DFT results

amorphous InGaZnO4 of low density (5.24 g/cm³), O atom (bonded to 1 In, 1 Ga and 1 Zn; 3.47 Å from the defect) at an O vacancy holding two H (charge +2; as one H on metal and a hydroxyl; the missing O was bonded to 1 In, 1 Ga and 1 Zn; nearest metals Ga at 1.6 Å, Zn at 2.0 Å, Zn at 3.0 Å, In at 3.0 Å and In at 3.6 Å) by HSE06 on r²SCAN geometries (remark: such values missed their lab check; a learned potential made the glass) => NQCC C_Q for ¹⁷O 5.42 MHz